{"compound": "Sc2Cu2O5", "space_group": "Pna2_1", "method": "r²SCAN", "∂Eg/∂p [meV/GPa]": 3.4, "theoretical V(dE_g/dV) [eV]": -0.53, "theoretical hydrostatic deformation potential of the lowest direct gap (dE/d ln V) [eV]": -0.50, "slope of ln(magnetic moment) vs. ln(volume)": 0.10, "inverse volume compressibility [GPa]": 155}
{"compound": "Ti4CoIn3", "space_group": "P4/mmm", "method": "r²SCAN", "mean Bader charge on titanium atoms [e]": 0.97, "mean Bader charge on cobalt atoms [e]": -1.37, "mean Bader charge on indium atoms [e]": -0.83}
{"compound": "Pt5Co", "space_group": "Amm2", "method": "r²SCAN", "slope of ln(magnetic moment) vs. ln(volume)": -0.33, "inverse volume compressibility [GPa]": 211}
{"compound": "In2Au4Ge", "space_group": "P-1", "method": "r²SCAN", "unscreened plasma frequency [eV]": 4.67, "Fermi velocity vF (rms) [×10⁵ m/s]": 7.29, "ρ0 × λ [×10⁻¹⁶ Ω m²]": 17.4, "minimum unscreened plasma frequency [eV]": 4.50, "maximum Drude plasma frequency [eV]": 4.84, "ρλ along the most favorable axis [×10⁻¹⁶ Ω m²]": 16.6}
{"compound": "Na3VCO7P", "space_group": "P2_1/m", "method": "r²SCAN+U", "CBM effective mass [m0]": 0.63}
{"compound": "Np2SrN4", "space_group": "Cmcm", "method": "r²SCAN", "magnetization M [μB per atom]": 0.00}
{"compound": "PdK2S8O26", "space_group": "P-1", "method": "r²SCAN", "average volume per atom [Å³ per atom]": 14.7}
{"compound": "potassium tetraperoxoniobate", "space_group": "I-42m", "method": "r²SCAN shifted to the HSE06 gap", "lowest photon energy with direct absorption coefficient α_dir ≥ 1 μm⁻¹ [eV]": 4.84, "theoretical blueshift of the absorption onset from the bandgap [eV]": 0.22, "lowest photon energy with direct absorption coefficient α_dir ≥ 10 μm⁻¹ [eV]": 5.18, "direct absorption coefficient at 589 nm [per μm]": 0.00, "η_max of an ideal 0.5 μm thick solar cell (direct transitions only) [%]": 0.0}
{"compound": "ZnNb4B", "space_group": "P4/mcc", "method": "r²SCAN", "mean atoms-in-molecules (AIM) basin volume for Nb [Å³]": 16.1, "mean atoms-in-molecules (AIM) basin volume for Zn [Å³]": 15.7, "mean atoms-in-molecules (AIM) basin volume for B [Å³]": 11.4}
{"compound": "Al2In3La2", "space_group": "C2/m", "method": "r²SCAN", "minimum indium–aluminum bond distance d_min [Å]": 2.84, "minimum lanthanum–aluminum bond distance d_min [Å]": 3.25}
{"compound": "NpNa2RbI6", "space_group": "R3", "method": "r²SCAN+U", "minimum neptunium–iodine bond distance d_min [Å]": 3.15, "minimum sodium–iodine bond distance d_min [Å]": 3.18, "minimum rubidium–iodine bond distance d_min [Å]": 3.57}
{"compound": "Sc2SnS", "space_group": "R-3m", "method": "r²SCAN", "average volume per atom [Å³ per atom]": 20.8}
{"compound": "Na3I2Br", "space_group": "I4/mmm", "method": "HSE06", "theoretical direct band gap [eV]": 4.82, "theoretical SOC-corrected band gap [eV]": 4.47, "theoretical minimum direct band gap with spin-orbit coupling [eV]": 4.47}
{"compound": "TlScMo2O8", "space_group": "P-3m1", "method": "r²SCAN", "mean atoms-in-molecules (AIM) basin volume for Tl [Å³]": 28.8, "mean atoms-in-molecules (AIM) basin volume for Sc [Å³]": 8.4, "mean atoms-in-molecules (AIM) basin volume for Mo [Å³]": 11.5, "mean atoms-in-molecules (AIM) basin volume for O [Å³]": 18.4}
{"compound": "SnMnF4", "space_group": "C2", "method": "r²SCAN + spin-orbit coupling", "magnetocrystalline anisotropy constant [MJ/m³]": 0.080, "MCA energy [meV per magnetic atom]": 0.045}
{"compound": "indium bismuthide", "space_group": "I4/m", "method": "r²SCAN+rVV10", "density of states at the Fermi energy including spin-orbit interaction [per eV per atom]": 0.49}
{"compound": "SnNdRbBr6", "space_group": "P312", "method": "r²SCAN+rVV10", "4p-projected electron count per Rb site in the occupied bands": 6.0, "Rb 4p-band center vs. VBM (occupied states) [eV]": -9.86, "5d-projected electron count per Nd site in the occupied bands": 1.7, "5s-projected electron count per Sn site in the occupied bands": 2.0, "Sn 5s-band center vs. VBM (occupied states) [eV]": -4.65, "5p-projected electron count per Sn site in the occupied bands": 1.4}
{"compound": "Zn6MgCa2", "space_group": "P-3m1", "method": "r²SCAN", "volume-normalized absorption cross section of a small nanosphere in water (400–700 nm) [μm²/μm³]": 18, "volume-normalized absorption cross section of a small nanosphere in water (700–1350 nm) [μm²/μm³]": 1.9}
{"compound": "TiNiRb2S4", "space_group": "P-1", "method": "r²SCAN+rVV10", "average volume per atom [Å³ per atom]": 27.2}
{"compound": "MnAgSe2", "space_group": "P-3m1", "method": "r²SCAN", "EFG Vzz (Se) [×10²¹ V/m²]": -3.81, "Se quadrupolar asymmetry parameter ηQ": 0.00}
{"compound": "Sc4GeAs2Se", "space_group": "P2/m", "method": "r²SCAN", "3d-projected electron count per Sc site in the occupied bands": 1.8, "mean energy of the filled scandium 3d states measured from the Fermi level [eV]": -2.50, "4s-projected electron count per Ge site in the occupied bands": 1.5, "mean energy of the filled germanium 4s states measured from the Fermi level [eV]": -8.17, "4p-projected electron count per Ge site in the occupied bands": 3.4, "mean energy of the filled germanium 4p states measured from the Fermi level [eV]": -1.63}
{"compound": "AuAs", "space_group": "P4_2/mmc", "method": "r²SCAN", "unscreened plasma frequency [eV]": 3.94, "Fermi velocity vF (rms) [×10⁵ m/s]": 9.16, "ρ0 × λ [×10⁻¹⁶ Ω m²]": 30.4, "minimum unscreened plasma frequency [eV]": 3.72, "maximum Drude plasma frequency [eV]": 4.36, "ρλ along the most favorable axis [×10⁻¹⁶ Ω m²]": 26.5}
{"compound": "Mo2WTe2S4", "space_group": "P3m1", "method": "r²SCAN+rVV10", "mean atoms-in-molecules (AIM) basin volume for W [Å³]": 13.3, "mean atoms-in-molecules (AIM) basin volume for Mo [Å³]": 14.0, "mean atoms-in-molecules (AIM) basin volume for Te [Å³]": 28.3, "mean atoms-in-molecules (AIM) basin volume for S [Å³]": 22.7}
{"compound": "CsRbHCl", "space_group": "R3m", "method": "r²SCAN+rVV10", "average volume per atom [Å³ per atom]": 33.5}